Ta(110) with adsorbed N2O and no other surface species or termination layer, not dissociated, surface concentration 0.81E14 cm-2 | vdW-DF2 (remark: the same calculation in r2SCAN+rVV10 missed its lab check; at best metastable, as a reacted form is lower in r2SCAN+rVV10) | electronic adsorption energy ΔE_ads, exothermic negative -2.83 eV
4H-silicon carbide, pair made of a vacant carbon site and a nitrogen dopant on a carbon site, 4H polytype, charge 0, spin 1/2, on the hexagonal site of C and the quasi-cubic site of C, about Cs symmetry, nucleus: C with 4 Si at 1.87 to 2.01 Å, 3.43 Å from the atom with the most spin, mean of 2 alike | hybrid DFT (HSE06) | carbon-13 contact hyperfine coupling 35.7 MHz | ¹³C anisotropic hyperfine parameter b (A∥ = a + 2b) 4.49 MHz | spin-up minus spin-down electron count in the atom's Voronoi cell 0.047 electrons | s-orbital spin population in the atom's PAW sphere 0.005 electrons | site-projected net spin of p character (PAW sphere) 0.025 electrons